{"compound": "Ti3Co2 (110)", "space_group": "P4/mmm", "system": "slab thickness = 4.2 Å", "method": "r2SCAN+rVV10", "remark": "doubtful: it includes the strain energy of another functional's geometry", "surface energy [J/m2]": 2.29}
{"compound": "GaAlBAs3", "space_group": "Cm", "system": "(010) surface, 3.8 Å film", "method": "WC", "remark": "doubtful: it includes the strain energy of another functional's geometry", "surface energy [J/m2]": 0.65}
{"compound": "Sc5ZrAu4 (101)", "space_group": "P4/mmm", "system": "slab thickness = 9.8 Å", "method": "SevenNet-l3i5 (machine-learned potential)", "surface energy [J/m2]": 0.99}
{"compound": "CoAsO4", "space_group": "Imma", "system": "(110) surface, 10.0 Å film", "method": "GGA-PBEsol", "surface energy [J/m2]": 1.01}
{"compound": "BaPb3", "space_group": "R-3m", "system": "(0001) surface, 22.9 Å film", "method": "MACE-MPA-0 (machine-learned potential)", "surface energy [J/m2]": 0.30}
{"compound": "CsO3 (001)", "space_group": "P2_1/c", "system": "slab thickness = 7.7 Å", "method": "DFT-LDA", "remark": "doubtful: it includes the strain energy of another functional's geometry", "surface energy [J/m2]": 0.20}
{"compound": "LaAl3O6 (001)", "space_group": "C2/c", "system": "slab thickness = 8.2 Å", "method": "r2SCAN meta-GGA", "surface energy [J/m2]": 1.73}
{"compound": "Sc2SeS (11-20)", "space_group": "R3m", "system": "slab thickness = 7.3 Å", "method": "PET-OMat-S (machine-learned potential)", "surface energy [J/m2]": 0.99}
{"compound": "LaPt2Zn4 (100)", "space_group": "P4_2/mnm", "system": "slab thickness = 11.3 Å", "method": "WC", "remark": "doubtful: it includes the strain energy of another functional's geometry", "surface energy [J/m2]": 1.97}
{"compound": "NaCuZrTe3 (100)", "space_group": "Pnma", "system": "slab thickness = 14.7 Å", "method": "r2SCAN+D3(BJ)", "surface energy [J/m2]": 0.35}
{"compound": "Zr4FeCu3", "space_group": "P4/mmm", "system": "(110) surface, 6.8 Å film", "method": "PET-OMat-S (machine-learned potential)", "surface energy [J/m2]": 1.52}
{"compound": "AlB2P2As", "space_group": "I-4m2", "system": "(100) surface, 8.6 Å film", "method": "PBEsol+D3(BJ)", "remark": "doubtful: it includes the strain energy of another functional's geometry", "surface energy [J/m2]": 1.58}
{"compound": "SrCaAg2As2 (11-20)", "space_group": "P-3m1", "system": "slab thickness = 8.9 Å", "method": "HSE06 hybrid DFT", "remark": "doubtful: it includes the strain energy of another functional's geometry", "surface energy [J/m2]": 0.74}
{"compound": "InSnSe3 (001)", "space_group": "P-1", "system": "slab thickness = 21.6 Å", "method": "HSE06 hybrid DFT", "remark": "doubtful: it includes the strain energy of another functional's geometry", "surface energy [J/m2]": 0.27}
{"compound": "Pd7Cu5 (100)", "space_group": "C2/m", "system": "slab thickness = 3.6 Å", "method": "MEAM (force field)", "surface energy [J/m2]": 1.60}
{"compound": "KTaO3", "space_group": "R-3", "system": "(11-20) surface, 8.1 Å film", "method": "r2SCAN meta-GGA", "surface energy [J/m2]": 0.63}
{"compound": "Hf2Fe3Sn (10-10)", "space_group": "P6_3/mmc", "system": "slab thickness = 4.4 Å", "method": "PET-OMat-S (machine-learned potential)", "surface energy [J/m2]": 2.18}
{"compound": "La3Pd (110)", "space_group": "Cmcm", "system": "slab thickness = 11.0 Å", "method": "HSE06 hybrid DFT", "remark": "doubtful: it includes the strain energy of another functional's geometry", "surface energy [J/m2]": 0.88}
{"compound": "Sc4PdCu2Ga (10-10)", "space_group": "R-3m", "system": "slab thickness = 6.6 Å", "method": "HSE06 hybrid DFT", "remark": "doubtful: it includes the strain energy of another functional's geometry", "surface energy [J/m2]": 1.50}
{"compound": "AuCu2", "space_group": "I4/mmm", "system": "(110) surface, 10.8 Å film", "method": "GGA-PBEsol", "surface energy [J/m2]": 1.34}
{"compound": "V3C (010)", "space_group": "Pnma", "system": "slab thickness = 6.5 Å", "method": "r2SCAN meta-GGA", "surface energy [J/m2]": 3.13}
{"compound": "ScAgZn2 (110)", "space_group": "F-43m", "system": "slab thickness = 11.3 Å", "method": "DFT-LDA", "remark": "doubtful: it includes the strain energy of another functional's geometry", "surface energy [J/m2]": 1.49}
{"compound": "NpS2 (001)", "space_group": "P4/nmm", "system": "slab thickness = 7.5 Å", "method": "PBEsol+SOC", "surface energy [J/m2]": 0.63}
{"compound": "Cs2RbFeF6 (110)", "space_group": "Fm-3m", "system": "slab thickness = 6.5 Å", "method": "GGA-PBEsol", "surface energy [J/m2]": 0.25}